DFT results

Q: What does DFT (PBEsol) give for hexagonal YPdAl (space group P-62m, no. 189) (at the lattice parameters of YNiAl)?
A: The mean nearest-neighbor separation is 2.666 Å and the avg. 1NN shell distance (Pd site) is 2.718 Å.

Q: What does DFT (PBE) give for a two-dimensional crystal of GeBi2Te4 (under an in-plane biaxial strain of +1%)?
A: The mean nearest-neighbor separation is 3.047 Å, the thickness d from the bottommost to the topmost atom is 11.22 Å, the minimum first-shell distance around Te is 2.870 Å and the first-shell Te bond distance (max.) is 3.345 Å.

Task: estimate the DFT (PBEsol) result for YScGa2N4 (space group R-3m) (on the lattice of YScIn2N4).
Answer: mean nearest-neighbor separation 2.310 Å and mean distance d_avg of the 6 nearest atoms from the Ga site 2.290 Å

Task: estimate the DFT (PBE) result for rhombohedral RuCo3GeSi3 (space group R3, no. 146) (+1.6% [11-20] uniaxial strain, lateral dimensions fixed).
Answer: mean nearest-neighbor separation 2.349 Å, minimum first-shell distance around Ru 2.424 Å and first-shell Ru bond distance (max.) 2.891 Å